## CuSnO₂ (C2/m), -1.5% (010) biaxial strain
r2SCAN+D3(BJ) results
first-shell O bond distance (max.): 1.929 Å
strain perpendicular to the (010) plane: 0.354 %

## SrWO4 (P2/c), -1.5% uniaxial strain along [001]
GGA-PBEsol results
first-shell O bond distance (max.): 1.930 Å
mean transverse strain ε_trans: 0.743 %